{"formula": "CdO9Pu2Rb3", "sg": "No. 8", "xc": "r2SCAN", "enthalpy of formation [eV/atom]": -2.2}
{"formula": "LaMgCu10", "sg": "Pmmm", "xc": "r2SCAN", "enthalpy of formation [eV/atom]": -0.1}
{"formula": "AlCu3Ga4Y2", "sg": "No. 115", "xc": "r2SCAN", "enthalpy of formation [eV/atom]": -0.5}
{"formula": "KLiPuSe3", "sg": "No. 63", "xc": "r2SCAN+rVV10", "enthalpy of formation [eV/atom]": -1.6}
{"formula": "AcLa2S6Tl3", "sg": "No. 12", "xc": "r2SCAN+rVV10", "enthalpy of formation [eV/atom]": -1.7}
{"formula": "CsUBr5", "sg": "C2/c", "xc": "r2SCAN+U", "enthalpy of formation [eV/atom]": -1.8}
{"formula": "Co2La3Mg2", "sg": "No. 12", "xc": "r2SCAN", "enthalpy of formation [eV/atom]": 0.0}
{"formula": "Au3Rh2Zn4", "sg": "No. 164", "xc": "r2SCAN", "enthalpy of formation [eV/atom]": -0.3}
{"formula": "CuGe2Sr", "sg": "No. 63", "xc": "r2SCAN", "enthalpy of formation [eV/atom]": -0.5}
{"formula": "C11H8Br2", "sg": "No. 2", "xc": "r2SCAN+rVV10", "enthalpy of formation [eV/atom]": 0.0}
{"formula": "C13H12BrN3O4", "sg": "No. 9", "xc": "r2SCAN+rVV10", "enthalpy of formation [eV/atom]": -0.2}
{"formula": "La2Pt2Zn15", "sg": "No. 166", "xc": "r2SCAN", "enthalpy of formation [eV/atom]": -0.4}
{"formula": "Al4Mn2Sc5", "sg": "No. 55", "xc": "r2SCAN", "enthalpy of formation [eV/atom]": -0.3}
{"formula": "CoNi2Pt9", "sg": "No. 123", "xc": "r2SCAN", "enthalpy of formation [eV/atom]": -0.1}
{"formula": "AsBrCa4S2", "sg": "No. 139", "xc": "r2SCAN+rVV10", "enthalpy of formation [eV/atom]": -2.1}
{"formula": "Na4PdGeO6", "sg": "C2", "xc": "r2SCAN", "enthalpy of formation [eV/atom]": -1.6}